HSE12 predicts that Ca₂CrO₃I (P4/nmm, no. 129) (on the lattice of Ca2CrO3Br) has an electron band mass of 1.49 mₑ. HSE06+D3(BJ) gives CSe₂ (Cmce, no. 64) (at 4 GPa) an electron band mass of 0.57 mₑ. rev-vdW-DF2 gives LuInCl₆ (C2/m, no. 12) an electron band mass of 0.81 mₑ. HSE06+D3 gives C₄H₁₂Br₄FeAs (F4̄3m, no. 216) (at 3 GPa) (remark: doubtful) an electron band mass of 2.13 mₑ. DFT-LDA gives ZrSn₂S₄Se₂ (Cm, no. 8) (+1.6% uniaxial strain along [010]) an electron band mass of 0.74 mₑ. r2SCAN+D3(BJ) gives C₁₂H₁₂Se₄ (C2/m, no. 12) (at 4.5 GPa) an electron band mass of 0.80 mₑ. r2SCAN+D3(BJ) gives CHF₃ (P6₃, no. 173) (at 3 GPa) an electron band mass of 2.57 mₑ. rev-vdW-DF2 predicts that ordered Hf₀.₅Zr₀.₅S₁.₂₅Se₀.₇₅ (Pm, no. 6) (+3% shear strain between [100] and [010]) has an electron band mass of 0.41 mₑ. MS-PBEl gives PbMn₂F₆ (P3̄1m, no. 162) (on the lattice of PbCo2F6) an electron band mass of 0.62 mₑ. HSE gives Fr₄CdP₂ (R3̄m, no. 166) an electron band mass of 0.23 mₑ. TASK gives MoAl₂SbO₈ (Cmmm, no. 65) (remark: not the ground state) an electron band mass of 2.10 mₑ. rev-vdW-DF2 gives Pb2CdBr6 (P-31m) an electron band mass of 0.48 mₑ. WC predicts that ordered Cs₀.₅K₀.₅Te₀.₅Se₀.₅ (P3m1, no. 156) (+1.2% uniaxial strain along [11-20]) has an electron band mass of 0.37 mₑ. rev-vdW-DF2 predicts that BiSbSe₂Te (P3m1, no. 156) has an electron band mass of 0.20 mₑ. HSE predicts that YInMn2O7 (Imma) has an electron band mass of 1.10 mₑ. EV93 gives SrCaTiO₄ (Cmcm, no. 63) (remark: doubtful) an electron band mass of 0.66 mₑ. Experimentally, unstrained BaTiO3 (phase not stated) has an electron mass of 10 m_e (smallest effective mass, slightly oxygen-deficient). GLLB-SC predicts that orthorhombic perovskite BaTiO₃ (+3.6% shear strain between [001] and [010]) has an electron band mass of 0.96 mₑ. HSE gives AgBiSiSe₄ (I4̄, no. 82) an electron band mass of 0.50 mₑ. GLLB-SC predicts that CdSiN₂ (I4̄2d, no. 122) (+2.4% biaxial strain in the (001) plane) has an electron band mass of 0.32 mₑ. MS2 gives AgInGeSe₄ (I4̄, no. 82) an electron band mass of 0.16 mₑ. HSE gives ordered Sr₂Zn₀.₅Cd₀.₅Si₂OS₆ (P4̄, no. 81) (+1% uniaxial strain along [100]) an electron band mass of 0.36 mₑ. HSE06+D3 predicts that C₆H₆N₂O₄S (Cc, no. 9) (+0.75% shear strain between [001] and [010]) (remark: doubtful) has an electron band mass of 4.68 mₑ. DFT-LDA predicts that SrZrSeO6 (P312) has an electron band mass of 0.56 mₑ. DFT-LDA gives MgCd₂Te₃ (Cc, no. 9) (-0.5% uniaxial strain along [010]) an electron band mass of 0.09 mₑ. HSE gives monoclinic AlNbO₄ (+3% shear strain between [100] and [010]) (remark: doubtful) an electron band mass of 1.28 mₑ. PBEsol+D3(BJ) predicts that MgZn₂SeTe₂ (P3m1, no. 156) has an electron band mass of 0.10 mₑ. r2SCAN+rVV10 gives C₈H₇SbS₂ (P2₁, no. 4) an electron band mass of 1.15 mₑ. rVV10 predicts that C₂₄H₂₀ClNO₂S₂ (P1̄, no. 2) (remark: doubtful) has an electron band mass of 6.51 mₑ. TASK predicts that SnH₃Cl (Cmc2₁, no. 36) has an electron band mass of 0.64 mₑ. N12 gives C₁₆H₈F₆O₆S₂ (P1̄, no. 2) (at 1 GPa) (remark: doubtful) an electron band mass of 2.95 mₑ. GGA-PBEsol predicts that InBr (Pm3̄m, no. 221) has an electron band mass of 0.12 mₑ. GAM predicts that ordered In₀.₄Ga₀.₆P₀.₈Sb₀.₂ (Cm, no. 8) (+2.4% uniaxial strain along [010], other dimensions held) has an electron band mass of 0.08 mₑ.